First-principles data

At the LAK on r2SCAN geometries level, an O atom (bonded to 3 In and 1 Zn; 3.60 Å from the defect) at interstitial H (charge +1; as a hydroxyl; nearest metals Zn at 2.5 Å, In at 2.6 Å, In at 2.7 Å, In at 3.1 Å and Zn at 3.1 Å) in amorphous In-Zn oxide (In:Zn = 2:1) (remark: such values missed their lab check; a learned potential made the glass; includes a lasting rearrangement of the glass) shows a nuclear quadrupole coupling constant C_Q of ¹⁷O of 2.22 MHz.
At the r²SCAN level, a Zn vacancy near the interface of amorphous Al2O3 on ZnO(11-20) (ZnO side of interface 1, d = 2.3 Å) (remark: one site in one model; the same calculation in HSE06 missed its lab check) shows an E_t − E_v (+1/-1), ZnO of 0.15 eV and an E_t − E_v (-1/-2), ZnO of 0.51 eV.
According to HSE06 (relaxed in HSE06), one H sitting in an O vacancy of amorphous Ga-Sn oxide having Ga:Sn = 1:1 (remark: a learned potential made the glass; not checked against measurements) has a standard deviation over vacancy sites of the energy change per H on trapping H from H2 gas, charge 0 for the empty and +1 for the filled vacancy, Fermi level at the conduction band minimum (CBM) of 0.55 eV and a standard deviation over vacancy sites of the energy change per H on trapping H from H2 gas, charge +2 for the empty and +1 for the filled vacancy, Fermi level at the conduction band minimum (CBM) of 0.66 eV.
According to LDA on r2SCAN+rVV10 geometries, a shorted capacitor of polar (Pca21) ZrO2 (001) between Ti-ended TiC(111) electrodes (8 cation planes thick, rock-salt TiC strained to fit the film, abrupt single-domain model, polarization counted from cubic fluorite) (remark: not checked against measurements; the film became distorted at an interface) has an out-of-plane internal field E_int in the film (positive if parallel to the polarization) of -0.6 MV/cm.
At the r2SCAN ΔSCF on r2SCAN+rVV10 geometries level, a C atom (bonded to 3 H and C; one of 2 alike) of intact adsorbed iPrOH on adsorbate-free hexagonal La2O3(0001) (coverage = 0.83/nm2) (remark: not checked against measurements; a little less sure, as it converged slowly) shows a C 1s core-level shift (CLS) relative to C bonded to 3 H and C in gas-phase iPrOH, averaged over 2 such atoms of -1.07 eV and a final-state (screening) part of the C 1s shift (relative to C bonded to 3 H and C in gaseous iPrOH, a mean over 2 such atoms) of -1.02 eV.
According to RPBE//r2SCAN+rVV10, the reaction OH(surface) + HBr(g) → Br(surface) + H2O(g) on hydroxylated monoclinic ZrO2(001) surface bearing 7.5 bridging OH/nm², after 5.6 OH/nm² were substituted by Br (cell area 1.07 nm²) (remark: not checked against measurements) has a coverage-averaged reaction energy, 0 → this coverage of 0.08 eV and a mean ΔE_rxn from 3.7 nm⁻² up to this coverage of 0.22 eV.
At the LAK on r2SCAN geometries level, Zn-site-doped ZnO (P63mc, [Bi]/([Bi]+[Zn]) = 6.25%, N_Bi = 2.6×10²¹ cm⁻³) (neutral dopants on a regular lattice, r2SCAN cell of the dopant-free crystal, SOC off) (remark: not checked against measurements) shows an E_F relative to the CB edge (undoped host, equal number of excess electrons, jellium countercharge) of 1.746 eV.
At the HSE06 on r2SCAN geometries level, an O atom (bonded to 1 Ga and 2 Zn; 3.44 Å from the defect) at an O vacancy (charge 0; the missing O was bonded to 1 In and 2 Ga; nearest metals Ga at 1.6 Å, In at 1.7 Å, Ga at 2.8 Å, Ga at 3.2 Å and Ga at 3.6 Å) in amorphous oxide with a metal composition of In:Ga:Zn = 2:3:1 (remark: such values missed their lab check; a learned potential made the glass; includes a lasting rearrangement of the glass) shows a nuclear quadrupole coupling constant C_Q of ¹⁷O of 3.98 MHz.
According to PBE0-D3(BJ) on r2SCAN+rVV10 geometries, the reaction Si-Si + H2S → Si-SH + H-Si of one molecule with one Si-Si bond in amorphous Si:H at 10 at.% H concentration (cell composition H12Si108) (mean of representative bonds, n = 3) (remark: the same calculation in r2SCAN+rVV10 missed its lab check on reaction energies; a learned potential made the glass; some cells of the glass have a lower form; many such bonds gave no path; at some sites the attacked bond doesn't fully break) has a reaction energy relative to the gas-phase molecule and the pristine glass (negative = exothermic) of 0.61 eV.
At the transition-state theory on HSE06-D3(BJ)//r2SCAN+rVV10 with a ωB97M-V cluster correction level, the etch step (*Ge)2(*GeH)Ge• + CH2F2(g) → (*Ge)2(*GeH)GeF + CH2F(g) (the dangling bond taking F from CH2F2) on Ge(100)-2×1 with the dangling bond of every dimer atom saturated by one H (in-plane cell area of 1.28 nm²) (remark: r2SCAN+rVV10 missed its lab check on barriers; semilocal DFT tends to lower or remove radicals' barriers) shows a log₁₀ of the barrier-crossing rate (s⁻¹ per free site) from the gas phase at 25 °C and 1 Torr of -21.5, a log₁₀ of the barrier-crossing rate (s⁻¹ per free site) from the gas phase at 250 °C and 1 Torr of -10.9, a log₁₀ of the barrier-crossing rate (s⁻¹ per free site) from the gas phase at 600 °C and 1 Torr of -5.0, a log10 k (k in s⁻¹, reaction from the adsorbed state, 25 °C) of -14.2 and a log10 k (k in s⁻¹, reaction from the adsorbed state, 250 °C) of -2.6.
According to PBE0-D3(BJ)//ωB97X-D3(BJ), the product complex of the gas-phase abstraction NbF5 + GeH3 → NbF4 + GeH3F (doublet) (remark: not checked against measurements) has an enthalpy relative to the separated reactants at 298 K of -64.2 kJ mol⁻¹.
At the r²SCAN level, Mg on Ga's site next to interstitial Li in zinc-blende GaAs (F-43m) (charge 0, C2v symmetry, local vibrational mode: the highest of 6, shared by the defect's Mg and Li) shows a harmonic frequency shift on replacing the defect's ⁷Li with ⁶Li of 24.9 cm^-1 and a harmonic wavenumber shift Δν̃ of the ²⁶Mg-labelled defect relative to the ²⁴Mg defect of -2.1 cm^-1.
At the transition-state theory on r2SCAN+rVV10 level, one Cl2 molecule in TiSi2O6 (amorphous) (at one cell's bottleneck, in a ring of 4 Ti, 5 Si and 9 O atoms, centred 2.2 Å from the nearest atom of the undisturbed glass, closest contact Cl to O 2.61 Å) (remark: not checked against measurements; a learned potential made the glass; bonds of the glass change; may hold only below about 10^3 Pa; for the intact gas, which may also react with the glass; counted from a lower form of the glass; a lower path may be missing; uncertain by an order of magnitude or more; a real film may be far more permeable) shows a log_10 of the 25 °C dilute-gas permeability through that cell, expressed in mol s⁻¹ m⁻¹ Pa⁻¹ of -52.7.
According to r2SCAN+rVV10, the reaction CCTBA → CO* + C11H10Co2O5* (dissociative adsorption) on bare Pt(111) surface (surface supercell of 1.07 nm²) (remark: this method missed its lab check on barriers; its electronic state is in doubt) has an activation barrier from the adsorbed state of 0.24 eV, a transition state energy with respect to the isolated reactants of -2.72 eV, a barrier for the reverse reaction of 0.57 eV and an effective energy barrier (largest climb from any state to any later state on the path) of 0.24 eV.
According to TASK on r2SCAN geometries, the 3C polytype of SiC (F-43m) in which zinc substitutes for 1.56% of the silicon atoms (7.6×10²⁰ dopants per cm³) (neutral dopants on a regular lattice, r2SCAN cell of the dopant-free crystal, SOC off) (remark: not checked against measurements) has a mag. moment/dopant of 2 Bohr magnetons, a μ(Zn) of 0.18 Bohr magnetons and a spin magnetic moment on the atoms coordinating Zn of 0.67 Bohr magnetons.
According to r²SCAN, a Si vacancy with added 2 H near the interface of HfO2/SiO2 on Si(001) (in the silicon, 3.0 Å away from interface 1 with SiO2, top (001) face) (remark: one site in one model; shallow levels aren't counted) has a most stable defect charge state with the Fermi energy at the top of the silicon valence band of 0.00 e and a charge state of lowest formation energy at the Si conduction band minimum of -1 e.
At the harmonic transition-state theory on r2SCAN+rVV10//rev-vdW-DF2 level, H loss from adsorbed SiH2I2 to give SiHI2* and H* on the Co/Si termination of CoSi(100) after preadsorption of 3.4 CH2CHCH2/nm² (A = 1.17 nm²) (remark: the same calculation in rev-vdW-DF2 missed its lab check on clean surfaces' barriers; the layer rearranges into a higher form than its reference, and a lower one may exist; the slab's lower magnetic state isn't used) shows a log10 of the site-normalized backward rate constant in s⁻¹ at unit coverages, 300 °C of 11.8 and a log10 of the reactive uptake coefficient at 300 °C, excluding site blocking by the layer of 0.0.
According to r2SCAN+rVV10, monoclinic P21/c HfO2 with 6.25% cation-site La doping and 1.56% of O sites vacant for charge compensation (epitaxially strained to the (001) plane of the polar phase at 0% biaxial strain, in its own lowest-energy orientation, single Hf30La2O63 SQS) has a crystal density of 9.971 g/cm3 and an effective polar phonon frequency ω_eff of 333 cm^-1.
At the HSE06 on r2SCAN geometries level, a Ga atom (bonded to 5 O; to 6 O without the defect; 2.39 Å from the defect) at interstitial H (charge -1; as a hydroxyl; nearest metals Zn at 2.3 Å, Ga at 2.3 Å, Ga at 2.4 Å, Ga at 2.7 Å and Ga at 3.0 Å) in amorphous Ga-Zn-O with Ga:Zn = 5:1 (remark: such values missed their lab check; a learned potential made the glass; metals trap two of the electrons; includes a lasting rearrangement of the glass) shows a C_Q(⁷¹Ga) of -17.5 MHz.
According to r²SCAN, carbon at a substitutional site adjacent to sulfur at a substitutional site in diamond cubic Si (No. 227) (spin magnetic moments of 1 and 0 μB in charge states +1 and 0, respectively) (remark: this method missed its lab check) has a transition level ε(+1/0) measured from the VBM of 0.20 eV and a transition level ε(+1/0) measured down from the CBM of 0.57 eV.
According to optB88-vdW on rev-vdW-DF2 geometries, an ordered monolayer of the phosphonic acid C12H27O3P (R-PO(OH)2 → RPO3H* + ½ H2, R = dodecyl) on bare Ru(0001) (4.54 molecules per nm², 2 per cell) (remark: not checked against measurements) has a per-molecule reaction energy ΔE_r (from the uncoated surface and gaseous reactant, ΔE_r < 0 favorable) of -3.50 eV.
At the r2SCAN+rVV10 level, the etch step (*F)(*SbH)GaF2 → the surface without it + GaF3(g) (GaF3 leaving; once the site has reacted with 3 HF) on GaSb(110) at zero adsorbate coverage (cell area 1.58 nm²) (remark: not checked against measurements; no saddle was found) shows an energy barrier of 1.73 eV.
According to r²SCAN, polar orthorhombic (Pca21) Hf0.5Zr0.5O2 (clamped to the polar phase's (011) plane at 0% biaxial strain, in its own lowest orientation, one quasi-random Hf16Zr16O64 cell) (remark: not checked against measurements) has a min(a_pc, b_pc, c_pc) of 5.051 Å, a middle pseudocubic lattice parameter of 5.078 Å and a longest pseudocubic lattice parameter of 5.267 Å.
At the G0W0@ωB97X-D3(BJ)//ωB97X-D3(BJ) level, gaseous CoOF2 (name: difluorooxocobalt) (remark: not checked against measurements) shows an electron binding energy of occupied level 19, numbered downward from the highest with degenerate levels taken together of 30.0 eV, an electron binding energy of occupied level 20, numbered downward from the highest with degenerate levels taken together of 31.7 eV and an electron binding energy of occupied level 21, numbered downward from the highest with degenerate levels taken together of 36.3 eV.
According to PBEsol ΔSCF on r2SCAN+rVV10 geometries, a surface Ti atom (bonded to 5 O, and to C of the adsorbate; 0.9 Å below the adsorbate-free surface's top heavy atom) beside the adsorbed product of the step AlMe3 → AlMe2* + Me* on bare rutile TiO2(110) (coverage 0.87 per nm²) (remark: its lab check passed, but had no case like this; the product may have lower forms; less sure, as electrons probably drifted into a level that the hole pulls down; less sure for a transition metal in a compound) has a Ti 2p3/2 binding energy shift relative to the substrate peak of -0.22 eV.
According to r²SCAN, an In atom (bonded to 6 O; 3.34 Å from the defect) at interstitial H (charge +1; as a hydroxyl; nearest metals Ga at 2.6 Å, In at 2.6 Å, In at 2.8 Å, In at 3.0 Å and In at 3.3 Å) in amorphous oxide with a metal composition of In:Ga:Zn = 4:1:1 (remark: such values missed their lab check, which had only other elements; a learned potential made the glass; the structure isn't a minimum in HSE06; includes a lasting rearrangement of the glass) has a C_Q (e²qQ/h) of ¹¹⁵In of 103 MHz and an EFG tensor asymmetry of 0.82.
At the LC-ωPBE-D3(BJ)/SMD//B3LYP-D4 level, the aqueous cleavage of the Ge-Ge bond of Ge(OH)-Ge at a corner of a ten-atom cage cut from germanium and capped with H, as on a (111) face (a cluster model of germanium) by F⁻ (3 more waters included explicitly, 1 mol dm⁻³ etchant, proceeds directly with no adduct) (remark: this method missed its lab check) shows a G(reactant complex) − G(separated reactants) at 25 °C of 28.7 kJ mol⁻¹, a relative Gibbs energy ΔG of the intermediate (bond cleaved, incoming group bound to the central atom, 25 °C, separated reactants as zero) of 130.5 kJ mol⁻¹, a ΔG(separated reactants → TS2) at 25 °C (H transfer) of 158.5 kJ mol⁻¹ and a relative free energy of the product complex (PC) at 25 °C, with the sum of the isolated reactants set to zero of 69.8 kJ mol⁻¹.
According to r²SCAN, cleavage on the (210) plane of LiF (Fm-3m) (cut between atomic planes 0.89 Å apart, with Li and F outermost on both sides, reconstructed in a cell of 3.99 × 8.92 Å) (remark: not checked against measurements) has a relaxed cleavage energy (sum over both faces, most stable structure found in r2SCAN) of 1.264 J/m^2.
According to r²SCAN, N_O near the a-HfO2/a-In3GaZn2O8 interface (0.5 Å into the amorphous In3GaZn2O8 from interface 1, at a site bonded to 1 Ga + 1 Hf + 1 Zn, Fermi level at the VBM of amorphous In3GaZn2O8, against N2 molecules and O2 molecules) (remark: one site in one model; not checked against measurements) has a formation energy, charge state +1 of 4.71 eV and a formation energy, charge state 0 of 4.85 eV.
At the r2SCAN+rVV10//rev-vdW-DF2 level, the reaction Rh(acac)(cod)* + O* → Rh(CH3C(O)CHC(CH2)O)(cod)* + OH* on Rh(211) (acac: acetylacetonate, cod: 1,5-cyclooctadiene) (remark: the same calculation in rev-vdW-DF2 missed its lab check; the barrier may be too low, as DFT didn't follow the whole path; the barrier may be far too high, as the path may not begin at the reactant's lowest pose; the slab's lower magnetic state isn't used) shows an E_a relative to separately adsorbed reactants of 1.12 eV.
At the HISS level, interstitial H near the interface of amorphous La2O3 on amorphous SiO2 (1.6 Å into the amorphous La2O3 from interface 1, bonded to 1 La + 1 O at charge +1, bonded to 3 La at charge -1) (remark: one site in one model; not converged with the cell's size; its depth differs with its charge; the same calculation in HSE06 missed its lab check) shows a defect level (+1/-1) above E_V of a-La2O3 of 3.85 eV.
According to r²SCAN, a lanthanum dopant on a hafnium site adjacent to a tin dopant on a hafnium site in monoclinic HfO2 (charge -1, atom: O with 3 Hf at 2.04 to 2.16 Å, 2.7 Å from the defect) has a ground-state q_Bader(O) of -1.32 e and a Bader charge difference Δq of O (defective minus pristine crystal) of 0.03 e.